| Compound | Space group | System | Method | Remark | Result | experiment |
|---|---|---|---|---|---|---|
| VMoSe3Te | P3m1, #156 | fixed WMoSe3Te cell | rev-vdW-DF2 | doubtful | density of states within about 0.2 eV of the Fermi level 0.261 states/eV per atom; spin polarisation near the Fermi level -25.04 % | - |
| VFeN2 | P-4m2, #115 | - | DFT-r2SCAN | - | density of states within about 0.2 eV of the Fermi level 0.691 states/eV per atom; mean Fermi velocity 2.396 10⁵ m/s; spin polarisation near the Fermi level -35.74 %; largest spin moment on one atom 2.578 μB | - |
| Zn4VN4 | P-43m, #215 | 5 GPa | DFT-PBEsol | - | density of states within about 0.2 eV of the Fermi level 0.357 states/eV per atom; spin polarisation near the Fermi level 71.89 %; largest spin moment on one atom 0.851 μB | - |
| Bh-ordered CoPt | - | - | DFT-PBE | - | density of states within about 0.2 eV of the Fermi level 0.954 states/eV per atom; mean Fermi velocity 3.811 10⁵ m/s; spin polarisation near the Fermi level -64.37 %; largest spin moment on one atom 1.891 μB | CoPt (CuAuI type, P4/mmm): ordered moment = 1.6 μB (for Co, ordered) |
| ordered CoNiSi0.5Ge1.5 | Pm, #6 | +0.8% (001) biaxial strain | DFT-r2SCAN | - | density of states within about 0.2 eV of the Fermi level 0.330 states/eV per atom | - |
| Zr2Rh | I4/mcm, #140 | -1.5% (001) biaxial strain | DFT-r2SCAN | - | density of states within about 0.2 eV of the Fermi level 1.176 states/eV per atom; energy relative to the unstrained cell 6.698 meV/atom; mean in-plane stress, positive in tension -3.817 GPa | - |
| BiTaTe4 | P-6m2, #187 | - | PBE+D3(BJ) | - | density of states within about 0.2 eV of the Fermi level 0.856 states/eV per atom | - |
| TaSiC2 | P6_3mc, #186 | 5 GPa | DFT-r2SCAN | - | density of states within about 0.2 eV of the Fermi level 0.309 states/eV per atom | - |
| Ta2NbSi6 | C222, #21 | -1% (001) biaxial strain | DFT-PBE | - | density of states within about 0.2 eV of the Fermi level 0.359 states/eV per atom; energy relative to the unstrained cell 3.933 meV/atom; mean in-plane stress, positive in tension -4.281 GPa | - |
| HfW2N3 | I4/mmm, #139 | - | DFT-r2SCAN | doubtful | density of states within about 0.2 eV of the Fermi level 0.492 states/eV per atom | - |
| PtNi3Ge2Si2 | Pm, #6 | - | DFT-r2SCAN | - | density of states within about 0.2 eV of the Fermi level 0.312 states/eV per atom | - |
| BiNbSe4 | Cmmm | - | DFT-r2SCAN | doubtful | density of states within about 0.2 eV of the Fermi level 0.215 states/eV per atom | - |
| PtNi3 | Pm-3m, #221 | fixed MnNi3 cell | DFT-PBEsol | - | density of states within about 0.2 eV of the Fermi level 1.627 states/eV per atom; spin polarisation near the Fermi level -49.28 %; largest spin moment on one atom 0.510 μB | - |
| CaMgGe2Si2 | R3m | -4.5% uniaxial strain along [1-100], other dimensions held | DFT-PBEsol | - | density of states within about 0.2 eV of the Fermi level 0.224 states/eV per atom; energy relative to the unstrained cell 17.59 meV/atom; uniaxial stress, positive in tension -6.138 GPa | - |
| C49 HfSi2 | Cmcm | - | WC | - | density of states within about 0.2 eV of the Fermi level 0.233 states/eV per atom | - |
| AgAl3 | C2/m, #12 | +1.6% biaxial (001) strain at constant perpendicular cell length | DFT-PBEsol | doubtful: the k-mesh, or the interpolation on it, may be too coarse | density of states within about 0.2 eV of the Fermi level 0.324 states/eV per atom | - |